{"formula": "KO4I", "sg": "I41/a", "case": "(001) surface, 9.7 Å film", "xc": "DFT (LDA)", "remark": "doubtful: it includes the strain energy of another functional's geometry", "surface energy [J/m2]": 0.26}
{"formula": "CoNiSi4", "sg": "P4/nmm", "case": "(100) surface, 7.6 Å film", "xc": "PET-OMat-S (machine-learned potential)", "surface energy [J/m2]": 1.46}
{"formula": "ScAu₂In", "sg": "Fm3̄m, #225", "case": "(110)-oriented surface, 4.7 Å thick film", "xc": "PET-MAD-S 1.6 (machine-learned potential)", "surface energy [J/m2]": 0.98}
{"formula": "Sc4AlN5", "sg": "Immm", "case": "(010) surface, 8.9 Å film", "xc": "DFT-PBEsol", "surface energy [J/m2]": 1.26}
{"formula": "Al₂NP", "sg": "P3m1, #156", "case": "(112̄0)-oriented surface, 8.6 Å thick film", "xc": "DFT (LDA)", "remark": "doubtful: it includes the strain energy of another functional's geometry", "surface energy [J/m2]": 0.52}
{"formula": "CuPt-ordered Ga₀.₅Al₀.₅As", "case": "(112̄0)-oriented surface, 6.0 Å thick film", "xc": "DFT-PBEsol", "surface energy [J/m2]": 0.80}
{"formula": "hexagonal cadmium sulphide", "case": "(101̄0)-oriented surface, 7.1 Å thick film", "xc": "PBE+D3(BJ)", "surface energy [J/m2]": 0.50}
{"formula": "WPt", "sg": "Pmma, #51", "case": "(001)-oriented surface, 19.9 Å thick film", "xc": "DFT-r2SCAN", "remark": "doubtful: it includes the strain energy of another functional's geometry", "surface energy [J/m2]": 2.41}
{"formula": "TaW₅", "sg": "P2/m, #10", "case": "(100)-oriented surface, 8.2 Å thick film", "xc": "optB88-vdW", "remark": "doubtful: it includes the strain energy of another functional's geometry", "surface energy [J/m2]": 3.96}
{"formula": "ordered Ta₀.₅Nb₀.₅C", "sg": "P6̄m2, #187", "case": "(112̄0)-oriented surface, 9.2 Å thick film", "xc": "DFT-PBE", "surface energy [J/m2]": 2.43}
{"formula": "TiNbC", "sg": "P3m1, #156", "case": "(112̄0)-oriented surface, 4.6 Å thick film", "xc": "DFT-PBE", "surface energy [J/m2]": 2.68}
{"formula": "TiVGe₂Si₂", "sg": "F222, #22", "case": "(110)-oriented surface, 4.2 Å thick film", "xc": "MACE-MPA-0 (machine-learned potential)", "surface energy [J/m2]": 1.30}
{"formula": "nickel monosilicide", "sg": "Pmmn, #59", "case": "(001)-oriented surface, 9.4 Å thick film", "xc": "RPBE", "surface energy [J/m2]": 1.82}
{"formula": "GaAlNP", "sg": "P3m1, #156", "case": "(112̄0)-oriented surface, 5.2 Å thick film", "xc": "DFT (LDA)", "remark": "doubtful: it includes the strain energy of another functional's geometry", "surface energy [J/m2]": 0.90}
{"formula": "ilmenite (TiFeO₃)", "case": "(0001)-oriented surface, 9.2 Å thick film", "xc": "DFT-r2SCAN", "surface energy [J/m2]": 0.74}
{"formula": "ordered Ga₀.₅Al₀.₅N", "sg": "P3m1, #156", "case": "(112̄0)-oriented surface, 7.8 Å thick film", "xc": "MACE-MPA-0+D3(BJ) (machine-learned potential)", "surface energy [J/m2]": 2.25}